Sb2 V3 in C2/m, No. 12 | r2SCAN + spin-orbit coupling | magnetocrystalline anisotropy energy per unit volume 0.30 MJ/m³ | MAE 0.058 meV per magnetic atom | μ₀H_K 3.2 T | dimensionless magnetic hardness (κ) 2.57 | upper limit of the energy product 11 kJ/m³
Al2 Cr1 Pt9 in P4/mmm, No. 123 | r2SCAN + spin-orbit coupling | magnetocrystalline anisotropy energy per unit volume 1.08 MJ/m³ | MAE 1.2 meV per magnetic atom
Ag1 Au4 Hf1 in C2/m, No. 12 | r2SCAN | η of the EFG at Hf 0.84
Au1 Bi1 O2 in P2₁/m, No. 11, 197Au Mössbauer parameters | r2SCAN | quadrupole splitting ΔEQ of Au -3.81 mm/s | principal EFG component Vzz at the Au site -35.9 ×10²¹ V/m² | η of the EFG at Au 0.05
Ba1 Ir3 Zn2 in P6/mmm, No. 191 | r2SCAN | magnitude of CQ(Ir) 474 MHz | highest NQR transition frequency for Ir 239 MHz
WMo3Te2Se6 in P3m1, holes | HSE06 + spin-orbit coupling | Seebeck coefficient α for a doping density of 1e+18/cm³ at 900 K 16 uV/K
TaNi₂/AlGaN₂(0001) Schottky contact | r2SCAN with HSE06 band edges (remark: this method failed its lab check) | Schottky barrier to the conduction band 1.51 eV | Schottky barrier to the valence band 2.67 eV
Au1 Ba8 Pd1 Pt2 in P2/m, No. 10 | r2SCAN | principal EFG component Vzz at the Pt site -6.09 ×10²¹ V/m² | η of the EFG at Pt 0.81